| crystal | space group | system | method | remark | result |
|---|---|---|---|---|---|
| cubic GaP | - | Si_{Ga}–Mg_{Ga} pair, charge 0, atom: Mg with 4 P at 2.45 to 2.50 Å, part of the defect | DFT (r2SCAN) | - | ground-state Bader charge of Mg 1.55 e |
| bixbyite In2O3 | Ia-3 | Mg on In's site next to Mg on In's site, charge 0, on the In site with 6 O at 2.13 to 2.23 Å, atom: Mg with 5 O at 1.98 to 2.15 Å, part of the defect | DFT (r2SCAN) | - | ground-state Bader charge of Mg 1.69 e |
| single interstitial Mg atom in a-SiOCN:H with 11% H | - | charge state 0, averaged over cells | DFT (r2SCAN) | the glass is a bond-switching model | Bader charge of Mg in the initial state of the migration 1.71 e; M_tot at the migration IS 0.0 μ_B; nearest-neighbour distance of Mg in the initial state of migration 1.83 angstrom; E_strain of the glass (initial state of migration) 5.17 eV |
| BN | F-43m | Mg on B's site next to S on N's site, charge 0, atom: Mg with 6 N at 1.79 to 2.44 Å, 1 S at 2.16 Å and 3 B at 2.16 Å, part of the defect | DFT (r2SCAN) | - | ground-state Bader charge of Mg 1.55 e |
| α-Al2O3 | R-3c | Ga on Al's site next to Mg on Al's site, charge -1, atom: Mg with 6 O at 1.94 to 2.09 Å, part of the defect | DFT (r2SCAN) | - | ground-state Bader charge of Mg 1.67 e |
| one excess Mg atom in amorphous carbon hydrogenated to 36 at.% H | - | charge state 0, averaged over cells | DFT (r2SCAN) | the glass is a bond-switching model | Bader charge of Mg at the transition state of migration 0.63 e; net spin moment at the migration saddle point 0.0 μ_B; shortest interatomic distance to Mg at the migration transition state 2.14 angstrom; transition-state strain energy of the glass matrix for migration 0.32 eV |
| Re | P63/mmc | Mg migration by the vacancy mechanism, on Re's site, paired with a vacancy of Re | DFT (r2SCAN) | - | q_Bader(Mg) at the transition state 1.58 e; local magnetic moment on Mg in the transition state 0 μ_B; relaxation volume at the saddle point -1.1 Å³; shortest Mg-Re interatomic distance at the saddle point 2.74 angstrom |